Simulation summary

We ran r2SCAN+rVV10 with HSE06 band edges on cubic TmMg(100)/trigonal SrMg2As2(0001) (remark: this method failed a lab check: a barrier's change between two metals on one substrate; 4f levels left out) and found that its Schottky barrier height for electrons is 0.34 eV and its Schottky barrier height for holes is 1.52 eV.
We ran r2SCAN+rVV10 with HSE06 band edges on cubic Ni3Ge(110)/orthorhombic germanium selenide (100) (remark: this method failed a lab check: a barrier's change between two metals on one substrate) and found that its Schottky barrier height for electrons is 0.34 eV and its Schottky barrier height for holes is 0.99 eV.
We ran r2SCAN+rVV10 with HSE06 band edges on fcc rhodium(100)/rock-salt nickel oxide (100) (remark: this method failed a lab check: a barrier's change between two metals on one substrate) and found that its Schottky barrier height for electrons is 2.73 eV and its Schottky barrier height for holes is 1.89 eV.
When the interface between dicalcium nitride and 4H-SiC(0001) is calculated with r2SCAN with HSE06 band edges (remark: this method failed its lab check), the Schottky barrier height for electrons is 1.24 eV and the Schottky barrier height for holes is 1.89 eV.
When rutile iridium oxide (101)/titanium dioxide (101) (P42/mnm) is calculated with r2SCAN+rVV10 with HSE06 band edges (remark: this method failed a lab check: a barrier's change between two metals on one substrate), the Schottky barrier height for electrons is 1.48 eV and the Schottky barrier height for holes is 1.89 eV.
When CsCl-type SmRh(111)/cubic lithium selenide (111) is calculated with r2SCAN+rVV10 with HSE06 band edges (remark: this method failed a lab check: a barrier's change between two metals on one substrate; 4f levels left out), the Schottky barrier height for electrons is 0.94 eV and the Schottky barrier height for holes is 2.74 eV.
We ran r2SCAN with HSE06 band edges on the interface between Zr2Ni and indium phosphide (001) (remark: this method failed its lab check) and found that its Schottky barrier height for electrons is 0.21 eV and its Schottky barrier height for holes is 1.12 eV.
When the a-Hf0.7Ta0.3O2.15/SiGe3 insulator-semiconductor interface is calculated with r2SCAN with hybrid band edges (remark: a learned potential made the glass; this method failed its lab check), the Ec(Hf0.7Ta0.3O2.15) - Ec(SiGe3) is 1.61 eV and the Ev(SiGe3) - Ev(Hf0.7Ta0.3O2.15) is 3.33 eV.
When monoclinic CuAl(10-1)/cubic zinc sulfide (110) is calculated with r2SCAN+rVV10 with HSE06 band edges (remark: this method failed a lab check: a barrier's change between two metals on one substrate), the Schottky barrier height for electrons is 1.39 eV and the Schottky barrier height for holes is 2.01 eV.
We ran r2SCAN with HSE06 band edges on the interface between barium monogermanide and gallium phosphide (001) (remark: this method failed its lab check) and found that its Schottky barrier height for electrons is 1.03 eV and its Schottky barrier height for holes is 1.20 eV.
When orthorhombic Pt2Ge3(001)/rhombohedral KErS2(0001) is calculated with r2SCAN+rVV10 with HSE06 band edges (remark: this method failed a lab check: a barrier's change between two metals on one substrate; 4f levels left out), the Schottky barrier height for electrons is 2.92 eV and the Schottky barrier height for holes is 0.27 eV.
We ran r2SCAN+rVV10 with HSE06 band edges on orthorhombic Pd2B(110)/rhombohedral indium monoselenide (0001) (remark: this method failed a lab check: a barrier's change between two metals on one substrate) and found that its Schottky barrier height for electrons is -0.15 eV and its Schottky barrier height for holes is 1.27 eV.
We ran r2SCAN+rVV10 with HSE06 band edges on trigonal hafnium ditelluride (0001)/tetragonal barium orthostannate (001) (remark: this method failed a lab check: a barrier's change between two metals on one substrate) and found that its Schottky barrier height for electrons is 3.43 eV and its Schottky barrier height for holes is 0.99 eV.
When cubic FeCo(110)/perovskite yttrium scandate (001) is calculated with r2SCAN+rVV10 with HSE06 band edges (remark: this method failed a lab check: a barrier's change between two metals on one substrate), the Schottky barrier height for electrons is 3.11 eV and the Schottky barrier height for holes is 3.19 eV.
When the interface between titanium aluminide (101) and lithium fluoride (001) is calculated with r2SCAN+rVV10 with HSE06 band edges, the Schottky barrier height for electrons is 4.87 eV.
When A15 Nb3Au(100)/orthorhombic phosphorus pentoxide (100) is calculated with r2SCAN+rVV10 with HSE06 band edges (remark: this method failed a lab check: a barrier's change between two metals on one substrate), the Schottky barrier height for electrons is 0.71 eV and the Schottky barrier height for holes is 6.90 eV.
When single-layer indium monoselenide contacted by rhenium(10-10) is calculated with r2SCAN+rVV10 with HSE06 band edges (remark: the sheet didn't stay whole; this method failed a lab check: a barrier's change between two contacts, against spectra), the Schottky barrier height for electrons is 1.025 eV and the Schottky barrier height for holes is 1.387 eV.
When the interface between bismuth(0001) and tin dioxide (101) is calculated with r2SCAN+rVV10 with HSE06 band edges, the Schottky barrier height for electrons is -0.16 eV.
We ran r2SCAN+rVV10 with HSE06 band edges on tetragonal Pd4Se(100)/trigonal Mg4Ta2O9(0001) (remark: this method failed a lab check: a barrier's change between two metals on one substrate) and found that its Schottky barrier height for electrons is 3.09 eV and its Schottky barrier height for holes is 2.80 eV.
We ran r2SCAN+rVV10 with HSE06 band edges on the interface between copper(111) and diamond-structured carbon(001) and found that its Schottky barrier height for electrons is 4.46 eV.
We ran r2SCAN+rVV10 with HSE06 band edges on single-layer hafnium disulfide contacted by dicalcium nitride (remark: this method failed a lab check: a barrier's change between two contacts, against spectra) and found that its Schottky barrier height for electrons is 0.171 eV and its Schottky barrier height for holes is 1.882 eV.
When the interface between TaCo3 and 4H-SiC(0001) is calculated with r2SCAN with HSE06 band edges (remark: this method failed its lab check), the Schottky barrier height for electrons is 1.71 eV and the Schottky barrier height for holes is 1.43 eV.
When Na on InAlAs2(001) is calculated with r2SCAN with HSE06 band edges (remark: this method failed a lab check: a barrier's change between two contacts on one III–V crystal; this method failed a lab check: a barrier's change between two nitrides or other such compounds on Si or Ge), the Schottky barrier height for electrons is 0.66 eV and the Schottky barrier height for holes is 0.70 eV.
When the interface between aluminum and AlGaAs2(001) is calculated with r2SCAN with HSE06 band edges (remark: this method failed a lab check: a barrier's change between two contacts on one III–V crystal; this method failed a lab check: a barrier's change between two nitrides or other such compounds on Si or Ge), the Schottky barrier height for electrons is 0.93 eV and the Schottky barrier height for holes is 0.81 eV.
When WC-type molybdenum phosphide (10-10)/cubic indium arsenide (110) is calculated with r2SCAN+rVV10 with HSE06 band edges (remark: this method failed a lab check: a barrier's change between two metals on one substrate), the Schottky barrier height for electrons is -0.38 eV and the Schottky barrier height for holes is 0.67 eV.
We ran r2SCAN+rVV10 with HSE06 band edges on cubic lutetium monosulfide (100)/cubic manganese sulfide (100) (remark: this method failed a lab check: a barrier's change between two metals on one substrate) and found that its Schottky barrier height for electrons is 0.63 eV and its Schottky barrier height for holes is 2.19 eV.
When P63/mmc Ru(10-10) on C2/c Ba2ZnO3(001) is calculated with r2SCAN+rVV10 with HSE06 band edges (remark: this method failed a lab check: a barrier's change between two metals on one substrate), the Schottky barrier height for electrons is 1.68 eV and the Schottky barrier height for holes is 2.79 eV.
When the a-Tm0.6Ta0.4O1.9/gallium nitride insulator-semiconductor interface is calculated with r2SCAN with hybrid band edges (remark: a learned potential made the glass; this method failed a lab check: barrier for electrons; 4f levels left out), the Ec(Tm0.6Ta0.4O1.9) - Ec(GaN) is 1.785 eV.
We ran r2SCAN+rVV10 with HSE06 band edges on cubic ZrRh3(100)/tetragonal Cu2ZnSiTe4(001) (remark: this method failed a lab check: a barrier's change between two metals on one substrate) and found that its Schottky barrier height for electrons is 0.60 eV and its Schottky barrier height for holes is 0.28 eV.
We ran r2SCAN with HSE06 band edges on CoGa3 on AlSb(110) (remark: this method failed its lab check) and found that its Schottky barrier height for electrons is 0.96 eV and its Schottky barrier height for holes is 0.61 eV.
When the interface between nickel arsenide and c-BN(001) is calculated with r2SCAN with HSE06 band edges (remark: this method failed its lab check), the Schottky barrier height for electrons is 3.24 eV and the Schottky barrier height for holes is 2.54 eV.
We ran r2SCAN with HSE06 band edges on Hf on InGaAs2(001) (remark: this method failed a lab check: a barrier's change between two contacts on one III–V crystal; this method failed a lab check: a barrier's change between two nitrides or other such compounds on Si or Ge) and found that its Schottky barrier height for electrons is -0.16 eV and its Schottky barrier height for holes is 0.68 eV.